Formula	Symmetry	System	experiment	Functional	Remark	Result
Sc₃YLa₂O₉	P3m1	-	-	r2SCAN meta-GGA	-	hole conductivity effective mass (directional harmonic mean) 3.974 m_0
ZrHfPb₂O₆	P4/mmm	-	-	DFT (PBEsol)	doubtful	hole conductivity effective mass (directional harmonic mean) 1.619 m_0
Si₂CN₄	Aea2	biaxially strained by -1% in the (001) plane	-	DFT (PBEsol)	doubtful	hole conductivity effective mass (directional harmonic mean) 1.964 m_0
TiZrHf₂O₈	I-4	biaxially strained by +2.4% in the (100) plane	-	r2SCAN+D3(BJ)	-	hole conductivity effective mass (directional harmonic mean) 2.036 m_0; strain energy per atom 10.20 meV per atom; average in-plane normal stress (+ tensile, − compressive) 6.561 GPa
Mg3Al2O6	R3m	-	-	r2SCAN meta-GGA	-	hole conductivity effective mass (directional harmonic mean) 2.815 m_0
TiZnLa₂O₆	R-3	under biaxial strain of -3% in the (0001) plane, other dimensions fixed	-	DFT-LDA	-	hole conductivity effective mass (directional harmonic mean) 0.800 m_0
ZrGeSi2O8	C2/m	at 6 GPa	-	r2SCAN meta-GGA	-	hole conductivity effective mass (directional harmonic mean) 1.483 m_0
Nb₂ScLaO₈	I-4	ε_[001] = +1.5%, uniaxial	-	DFT (PBE)	doubtful	hole conductivity effective mass (directional harmonic mean) 1.730 m_0
GaInS₃	Cm	-	-	DFT-LDA	-	hole conductivity effective mass (directional harmonic mean) 0.881 m_0
V₂MnO₆	C2/m	-	-	DFT (PBE)	-	hole conductivity effective mass (directional harmonic mean) 2.554 m_0; max. atomic spin moment ms 4.217 μB
AlIn₃B₂N₆	P31m	-	-	DFT (PBE)	-	hole conductivity effective mass (directional harmonic mean) 0.342 m_0
8H-ZnS	P6₃mc	-	ZnS (phase not stated): hole mass = 0.58 m_e (300 K, zincblende and wurtzite not distinguished)	GLLB-SC	-	hole conductivity effective mass (directional harmonic mean) 0.449 m_0